Simulation summary

orthorhombic Ru<sub>3</sub>Sn<sub>2</sub>Si (Cmmm) | HSE06 | density of states within about 0.2 eV of the Fermi level 0.169 states/eV per atom | shear modulus (Hill average) 63.18 GPa | Young's modulus (Hill average) 173.0 GPa | Poisson's ratio (Hill average) 0.369 | longitudinal speed of sound in a polycrystal 5.389 km/s | transverse speed of sound in a polycrystal 2.453 km/s
Sr2N2Cl (C2/c) | GGA-PBEsol | density of states within about 0.2 eV of the Fermi level 0.443 states/eV per atom | shear modulus (Hill average) 24.91 GPa | Young's modulus (Hill average) 63.95 GPa | Poisson's ratio (Hill average) 0.284 | longitudinal speed of sound in a polycrystal 4.472 km/s | transverse speed of sound in a polycrystal 2.457 km/s
Lu3HfPd4 (Cm), -0.8% uniaxial strain along [001] | r²SCAN | density of states within about 0.2 eV of the Fermi level 0.526 states/eV per atom | energy relative to the unstrained cell 0.312 meV/atom | uniaxial stress, positive in tension -0.743 GPa
orthorhombic HfRhNiCu (Pmmm) | r²SCAN | density of states within about 0.2 eV of the Fermi level 0.268 states/eV per atom | mean Fermi velocity 3.090 10⁵ m/s
tetragonal HfZrIn (P4/nmm), biaxially strained by -3.6% in the (110) plane | HSE06 | density of states within about 0.2 eV of the Fermi level 0.557 states/eV per atom | energy relative to the unstrained cell 47.16 meV/atom | mean in-plane stress, positive in tension -9.855 GPa
In2Al2N3P (Pmm2) | r2SCAN+rVV10+SOC | density of states within about 0.2 eV of the Fermi level 0.063 states/eV per atom
tetragonal Pt<sub>3</sub>Cd (P4/mmm) | HSE06 | density of states within about 0.2 eV of the Fermi level 0.649 states/eV per atom | mean Fermi velocity 5.843 10⁵ m/s | shear modulus (Hill average) 62.69 GPa | Young's modulus (Hill average) 170.9 GPa | elastic constant C11 317.7 GPa | elastic constant C12 121.9 GPa
NiCu3In2 (P-3m1), +1.2% biaxial strain in the (10-10) plane | HSE06 | density of states within about 0.2 eV of the Fermi level 0.257 states/eV per atom | energy relative to the unstrained cell 1.321 meV/atom | mean in-plane stress, positive in tension 1.087 GPa
tetragonal Zr<sub>4</sub>AgGa (I422), -0.8% [100] uniaxial strain | r²SCAN | density of states within about 0.2 eV of the Fermi level 1.041 states/eV per atom | energy relative to the unstrained cell 0.418 meV/atom | uniaxial stress, positive in tension -0.682 GPa
tetragonal HfScIn (P4/nmm) | LDA | density of states within about 0.2 eV of the Fermi level 0.927 states/eV per atom
Gd2BiO2 (I4/mmm), +1% uniaxial strain along [001] | BEEF-vdW | density of states within about 0.2 eV of the Fermi level 0.164 states/eV per atom | spin polarisation near the Fermi level -20.37 % | largest spin moment on one atom 6.741 μB | energy relative to the unstrained cell 0.379 meV/atom | uniaxial stress, positive in tension 0.794 GPa
tetragonal Nb<sub>8</sub>Ag (I4/mmm), +1% biaxial (001) strain at constant perpendicular cell length | HSE06 | density of states within about 0.2 eV of the Fermi level 0.779 states/eV per atom | energy relative to the unstrained cell 4.133 meV/atom | mean in-plane stress, positive in tension 3.589 GPa